First-principles data

Compound, System, Method, Remark, Result
one fluorine atom introduced into the amorphous Ta36Si14N50 structure, "one supercell, lowest-energy site, Ta at 2.14 and 2.21 Å and N at 2.57 Å, without ZPE", PBEsol on rescaled r2SCAN geometries, "not checked against measurements; a most stable site has a host atom moved to another place, and a lower one may have been missed; a learned potential made the glass", absorption energy per atom at the most stable site relative to F2 gas -4.03 eV
one oxygen atom introduced into the amorphous WN structure, "energetically most favourable site in one cell, with tungsten neighbours 1.96, 1.99 and 2.02 Å away, ZPVE omitted", DFT-r2SCAN, "not checked against measurements; a most stable site has a host atom moved to another place, and a lower one may have been missed; a learned potential made the glass", "E_sol (most stable site, per atom, vs. triplet O2 gas) -3.20 eV"